a-InGaZnO (In:Ga:Zn = 3:2:1), Ga atom (bonded to 4 O; 2.84 Å from the defect) at an O vacancy holding one H (charge -1; as H on metal; the missing O was bonded to 1 In, 1 Ga and 1 Zn; nearest metals In at 1.9 Å, Ga at 2.0 Å, Zn at 2.4 Å, In at 2.5 Å and Ga at 3.0 Å) | DFT (r2SCAN) (remark: not checked against measurements; a learned potential made the glass; it may ionize in a larger cell; metals trap two of the electrons, and in HSE06 such forms are almost never as stable as charge +1; includes a lasting rearrangement of the glass; without the cell's charged background, about 0.2 eV higher per unit of positive charge; with the core hole its sign may differ) | initial-state Ga 1s binding-energy shift (relative to its element's mean in the defect-free film) -0.02 eV | initial-state Ga 1s binding-energy shift (relative to the same atom without the defect) 0.11 eV
2-cation-layer free-standing (0001) slab of hexagonal wurtzite AlN (P63mc), (2×2) surface cell, OH⁻ on the positive face and H⁺ on the negative face, 3 of each added per 33 Å² | HSE06 on r2SCAN+rVV10 geometries (remark: not checked against measurements; it may have no barrier to the lower form; sensitive to the arrangement of H; only metastable; the k-mesh can miss a band edge) | electron affinity (from the bulk band edge, polarization's positive face) 1.90 eV | electron affinity (from the bulk band edge, polarization's negative face) -0.32 eV